Calculated properties

Q: What does r2SCAN+rVV10 on r2SCAN geometries give for one impact of a neutral 5 eV Ar atom on (0001) plane of graphite (incident angle 60° (0° = normal), undeflected path 1.42 Å from one C and 1.17 Å from a second, both in the topmost layer, sample at 0 K, frame with the highest force on the projectile) (remark: not checked against measurements; one trajectory, not a mean)?
A: The potential energy (relative to the slab at rest and the projectile far away) is 0.94 eV.

Q: What does r2SCAN+rVV10 on r2SCAN geometries give for one impact of a neutral 6.8 eV Xe atom on pristine Pt(111) (incident angle 30° (0° = normal), undeflected path 1.24 Å from one Pt and 1.32 Å from a second, both in the topmost layer, sample at 0 K, frame with the highest force on the projectile) (remark: not checked against measurements; one trajectory, not a mean)?
A: The potential energy (relative to the slab at rest and the projectile far away) is 2.92 eV.

Q: What does PBEsol on r2SCAN geometries give for one impact of a neutral 35 eV Ar atom on amorphous SiO2 with 1.4 free OH per nm² (incident along the normal, aimed at a point 0.1 Å from the highest Si atom, on a line that passes 1.28 Å from O at the top and 1.96 Å from H 0.1 Å above the top, slab at 0 K, at the moment of the greatest force on the projectile) (remark: not checked against measurements; one trajectory, not a mean; a learned potential made the glass)?
A: The potential energy (relative to the slab at rest and the projectile far away) is 15.74 eV.

Q: What does RPBE on r2SCAN geometries give for one impact of a neutral 15 eV He atom on pristine W(100) (incident along the normal, on a line that passes 1.45 Å from W at the top and 1.70 Å from W at the top, slab at 0 K, at the moment of the greatest force on the projectile) (remark: not checked against measurements; one trajectory, not a mean)?
A: The potential energy (relative to the slab at rest and the projectile far away) is 14.01 eV.

Q: What does PBEsol on r2SCAN geometries give for one impact of a neutral 5 eV Cl atom on pristine Cu(111) (perpendicular incidence, nominal impact point 0.1 Å from the topmost Cu, incidence axis 0.10 Å from Cu in the top layer and 1.36 Å from Cu 2.1 Å below that layer, T_s = 0 K, evaluated at the projectile's force maximum) (remark: not checked against measurements; one trajectory, not a mean)?
A: The potential energy (relative to the slab at rest and the projectile far away) is 2.25 eV.

Task: estimate the PBEsol on r2SCAN geometries result for one impact of a neutral 5 eV H atom on clean Si(100) surface with the p(2×2) buckled-dimer reconstruction (perpendicular incidence, nominal impact point 0.1 Å from the topmost Si, incidence axis 0.10 Å from Si in the top layer and 1.82 Å from Si 1.4 Å below that layer, T_s = 0 K, evaluated at the projectile's force maximum) (remark: not checked against measurements; one trajectory, not a mean).
Answer: potential energy (relative to the slab at rest and the projectile far away) 4.84 eV

Task: estimate the DFT-r2SCAN result for one impact of a neutral 25 eV Ar atom on pristine (100)-oriented Si₀.₅Ge₀.₅ surface with p(2×2)-ordered asymmetric dimers (incident along the normal, on a line that passes 0.68 Å from Ge 4.4 Å below the top and 1.25 Å from Si 5.8 Å below the top, slab at 0 K, at the moment of the greatest force on the projectile) (remark: not checked against measurements; one trajectory, not a mean).
Answer: potential energy (relative to the slab at rest and the projectile far away) 17.54 eV

Task: estimate the RPBE on r2SCAN geometries result for one impact of a neutral 15 eV Ar atom on HfO₂(-111) (monoclinic, clean surface) (incident along the normal, aimed at a point 0.1 Å from the middle of the widest gap between the top atoms, on a line that passes 0.30 Å from O 2.0 Å below the top and 1.78 Å from Hf 1.5 Å below the top, slab at 0 K, at the moment of the greatest force on the projectile) (remark: not checked against measurements; one trajectory, not a mean).
Answer: potential energy (relative to the slab at rest and the projectile far away) 11.24 eV

Q: What does DFT-r2SCAN give for one impact of a neutral 25 eV F atom on pristine Mo(110) (perpendicular incidence, nominal impact point 0.1 Å from the topmost Mo, incidence axis 0.10 Å from Mo in the top layer and 1.47 Å from Mo 2.1 Å below that layer, T_s = 0 K, evaluated at the projectile's force maximum) (remark: not checked against measurements; one trajectory, not a mean)?
A: The potential energy (relative to the slab at rest and the projectile far away) is 20.87 eV.